{"compound": "Cr2Ga", "space_group": "No. 140", "method": "DFT (PBEsol)", "average DOS within approximately ±0.2 eV of the Fermi level [states/eV per atom]": 1.054}
{"compound": "Pt2S3Se3Ta", "space_group": "No. 8", "system": "under biaxial strain of +3.6% in the (100) plane, other dimensions fixed", "method": "rev-vdW-DF2", "average DOS within approximately ±0.2 eV of the Fermi level [states/eV per atom]": 0.543, "E_strain [meV atom⁻¹]": 21.21, "average in-plane normal stress (+ tensile, − compressive) [GPa]": 4.280}